Sc5Ge3 (space group P6_3/mcm)
functional: r2SCAN meta-GGA
unit-cell edge length a: 7.936 Å
unit-cell parameter c: 5.903 Å
measured: a = 7.94, c = 5.88 Å (hexagonal)

wurtzite GaN doped with 8.33% In on the cation sites, (0001) epitaxial film, +1% biaxial strain, alloy modeled by one Ga44In4N48 SQS
functional: DFT (PBEsol)
remark: not checked against measurements
cell parameter a: 3.244 Å
c lattice parameter: 5.202 Å